Crystal; Space group; System; Functional; Remark; Result; measured
wurtzite gallium(III) arsenide(11-20) surface; P6_3mc; slab thickness = 12.0 Å; PBE+D3; doubtful: it includes the strain energy of another functional's geometry; surface energy per unit area 0.69 J/m²; GaAs (zinc-blende, F-43m): surface energy = 0.86 J/m² ((110) face)
SnGeSeTe(010) surface; R3m; slab thickness = 8.4 Å; HSE; -; theoretical bandgap energy 0.99 eV; -
ZnSn3O4; Pmm2; -; MACE-MPA-0+D3(BJ) (machine-learned potential); -; bulk modulus B_0 42 GPa; -
WTiO4; Cmmm; -; r²SCAN; -; formation enthalpy -2.62 eV per atom; -
θ-aluminium oxide(100) surface; C2/m; slab thickness = 17.4 Å; HSE06@PBE; -; theoretical bandgap energy 6.23 eV; bulk Al2O3 (θ, C2/m): band gap = 7.4 eV
Ta2InScO8; Cm; -; GGA-PBE; -; theoretical bandgap energy 2.91 eV; -
PtTiSi; F-43m; -; GGA-PBE; -; Δn (n_e − n_o) 0.000; -
Al4Ga; P-1; -; GGA-PBEsol; -; "a-axis lattice constant 2.888 Å; b-axis length 4.919 Å; length of lattice vector c 6.360 Å"; -
2H-CuAlO2; P63/mmc; (11-20) surface, 4.3 Å film; GGA-PBE; -; ionization energy 4.67 eV; -
silicon (Si); -; (111) slab, 9.4 Å thick hydrogen-passivated film; r²SCAN; -; surface energy γ relative to the bulk crystal and gas-phase H2 0.122 J/m²; -
MgGeO2; Pnma; (001) surface, 10.1 Å film; PBE0@PBE; -; theoretical bandgap energy 3.29 eV; -
Ru4GeP; P4mm; -; GGA-PBEsol; -; density of states N(E) averaged over approximately E_F ± 0.4 eV 0.942 states/eV per atom; -